We ran DFT-r2SCAN on the (311) facet of cubic TaW (No. 227) (film thickness 7.7 Å) and found that its WF is 4.04 eV.
We ran DFT-HSE06 on the (10-11) facet of rhombohedral Pt2Ag3 (No. 166) (film thickness 4.8 Å) (remark: doubtful) and found that its WF is 4.96 eV.
When the (110) facet of tetragonal Fe3Pt2Ni5 (No. 123) (film thickness 3.7 Å) is calculated with DFT-HSE06 (remark: doubtful: the run may have ended in a false, metastable or unconverged electronic or spin state), the WF is 4.68 eV.
We ran DFT (LDA) on the (100) facet of ε-HFeO2 (No. 31) (film thickness 8.3 Å) (remark: doubtful) and found that its WF is 5.58 eV.
When the (110) surface of Zr5TaZn4 (P4/mmm) (7.1 Å film) is calculated with DFT-r2SCAN, the WF is 4.11 eV.
When the (10-10) facet of hexagonal Mg3Y3PtSi2 (No. 189) (film thickness 18.6 Å) is calculated with SCAN+rVV10, the WF is 3.00 eV.
When the (100) facet of tetragonal LaAu2GaSn (No. 129) (film thickness 4.5 Å) is calculated with DFT-r2SCAN, the WF is 3.66 eV.
When the (100) facet of tetragonal V3Mo4 (No. 139) (film thickness 7.6 Å) is calculated with DFT (LDA), the WF is 4.28 eV.